Task: estimate the r2SCAN+rVV10 result for KAlSi3CS6 (No. 160).
Answer: D_calc 2.63 g/cc, signed distance to the hull of all other phases (positive above) 126 meV per atom and cohesive energy of the solid 4.62 eV per atom

Q: What does r2SCAN give for CuSc7Zr8N16 (No. 139)?
A: The ΔE_f is -1.95 eV per atom.

Task: estimate the PBEsol result for MgPt4Sn (No. 139).
Answer: ΔE_f -0.44 eV per atom

Q: What does r2SCAN+rVV10 give for the (0001) surface of Sr3(AsO4)2 (R-3m) (remark: about 2.1 eV more on a face of like energy)?
A: The ionization potential (semilocal DFT) is 4.94 eV and the semi-local DFT electron affinity (EA) is -0.11 eV.

Task: estimate the r2SCAN result for Lu2WO6 (No. 13).
Answer: D_calc 9.75 g/cc, signed distance to the hull of all other phases (positive above) -48 meV per atom and cohesive energy of the solid 7.02 eV per atom

Q: What does r2SCAN give for Nd2ThPt2 (No. 12)?
A: The modulus of rigidity (G) is 24 GPa and the Young's modulus (Y) is 64 GPa.

Q: What does r2SCAN give for the Zn24Be7SiTe32(110) surface (No. 215)?
A: The surface energy γ is 0.28 J/m^2.

Task: estimate the evGW0 from r2SCAN result for zinc blende Ge0.5Si0.5.
Answer: E_g^dir (evGW₀) 2.68 eV